Computed values

Q: What does DD-RSH-CAM give for interstitial H (H_i) in thortveitite-type Sc2Ge2O7 (remark: The perfect crystal gains by a distortion that a defect or a carrier set off in another calculation, so it is probably unstable at 0 K, and these numbers are for the undistorted form)?
A: The ε(-1/+1) − Ev is 5.84 eV and the Ec − ε(-1/+1) is 2.20 eV.

Task: estimate the r2SCAN+rVV10 with HSE06 band edges result for Cr on Mg's site in BaMg2P2 in P-3m1.
Answer: emission linewidth at room temperature for electron capture by the +1 charge state 0.33 eV